1. reaction Rh(acac)(cod)* → Rh(CH3C(O)CHC(CH2)O)(cod)* + H* on Rh(211) precovered with 11.2 B per nm², 1.78 nm² cell, acac: acetylacetonate, cod: 1,5-cyclooctadiene: rev-vdW-DF2 (remark: this method missed its lab check on clean surfaces' barriers; the surface itself rearranges; the clean surface was searched harder than the layer; it binds differently on the clean surface) difference in gas-referenced transition-state energy between the covered and clean surfaces (covered − clean) 0.65 eV
2. fragmentation of surface-bound SiH3CH3 into CH3 and SiH3 adsorbates on Si-terminated TaSi2(10-12) after preadsorption of 6.5 × 10¹⁴ I atoms/cm², surface cell area 1.53 nm²: rev-vdW-DF2 (remark: this method missed its lab check on clean surfaces' barriers; the barrier may be far too high, as the path may not begin at the reactant's lowest pose; the surface itself rearranges; the search may have missed a lower arrangement of the layer; only an estimate, as no saddle converged; the clean surface's value is doubtful) difference in gas-referenced transition-state energy between the covered and clean surfaces (covered − clean) 1.27 eV
3. reaction Ru(C2H5)Cp(CO)2* → RuCp(CO)2* + C2H5* on Ru(0001) precovered with 5.0 C2H5 per nm², surface cell area 1.59 nm²: RPBE//rev-vdW-DF2 (remark: the layer rearranges into a higher form than its reference, and a lower one may exist; the search may have missed a lower arrangement of the layer; it binds differently on the clean surface) difference in gas-referenced transition-state energy between the covered and clean surfaces (covered − clean) 2.98 eV
4. the reaction Al(N(CH3)2)3* → Al(N(CH3)2)2* + N(CH3)2* on Al-terminated θ-CuAl2(001) precovered with 8.2 Cl per nm², 1.83 nm² cell: optB88-vdW//rev-vdW-DF2 (remark: the same calculation in rev-vdW-DF2 missed its lab check on clean surfaces' barriers; the surface itself rearranges; the layer rearranges into a higher form than its reference, and a lower one may exist; getting through the layer probably has a higher barrier; only an estimate, as no saddle converged; it binds differently on the clean surface) difference in gas-referenced transition-state energy between the covered and clean surfaces (covered − clean) 2.19 eV